Hg0.1875Zn0.25Cd0.4375Mg0.125Te/CdTe interface, (001) orientation, at the in-plane lattice constant of Hg0.625Mg0.375Te by HSE06+SOC → CBM of CdTe relative to Hg0.1875Zn0.25Cd0.4375Mg0.125Te 0.0728 eV, VBM of Hg0.1875Zn0.25Cd0.4375Mg0.125Te relative to CdTe 0.0576 eV, calculated energy gap of Hg0.1875Zn0.25Cd0.4375Mg0.125Te 1.13 eV, calculated energy gap of CdTe 1.26 eV
AlInP2 (100) [zincblende (110)] on As2Te3 (201) by r²SCAN+rVV10 → interfacial work of separation 0.292 J/m², minimum distance across the interface d_min 2.47 Å, interfacial dipole shift 0.486 eV
HfPd2Al5 in No. 139 by r²SCAN → G-modulus 84 GPa, Young modulus 208 GPa
CuPd(110) on MgWO4(010) (wolframite structure) by r²SCAN+rVV10 with HSE06 band edges → barrier height ΦBn 1.18 eV
P4/nmm LaOF(001) on Pa-3 ZnSe2(100) by r²SCAN+rVV10 with HSE06 band edges → VBM of LaOF relative to ZnSe2 -2.29 eV, CBM of LaOF relative to ZnSe2 2.46 eV
BiScO3/AgNbO3 interface, (001) orientation, at the in-plane lattice constant of AgNbO3 by a dielectric-dependent hybrid+SOC (remark: this method failed a lab check: barrier for electrons) → CBM of AgNbO3 relative to BiScO3 -1.42 eV
F-43m InAs(110) on R-3 MgTiO3(10-14) by r²SCAN+rVV10 → interfacial work of separation 0.568 J/m², minimum distance across the interface d_min 2.18 Å, interfacial dipole shift 0.237 eV
Mo (110)–YTaO4 (010) interface by r²SCAN+rVV10 → metal–substrate distance 1.93 Å